DFT results

PBEsol ΔSCF on r2SCAN geometries run on β-Ga2O3 (space group C2/m), vacancy of O next to a vacancy of O, charge +2, on the O site with 3 Ga at 1.84 to 1.94 Å, atom: O with 4 Ga at 1.93 to 2.10 Å, 2.5 Å from the defect (remark: such values missed their lab check) finished: O 1s core-level shift relative to the same site in the perfect crystal = 1.00 eV, O 1s core-level binding energy shift relative to the average over O sites in the perfect crystal = 1.12 eV
r2SCAN ΔSCF run on a-InGaZnO4 (cooling rate 270 K/ps), O atom (of a hydroxyl; neighbours Ga at 1.91 Å (which has 3 O), In at 2.31 Å (6 O), In at 2.44 Å (5 O); H at 1.016 Å; 1.02 Å from the defect) at interstitial H (charge -1; as a hydroxyl; nearest metals Ga at 2.3 Å, Ga at 2.6 Å, In at 2.9 Å, Ga at 2.9 Å and Zn at 3.0 Å) (remark: a learned potential made the glass; metals trap two of the electrons, and in HSE06 such forms are almost never as stable as charge +1; includes a lasting rearrangement of the glass; without the cell's charged background, about 0.2 eV higher per unit of positive charge) finished: XPS chemical shift ΔEb of the O 1s level relative to its mean in the defect-free film = 1.00 eV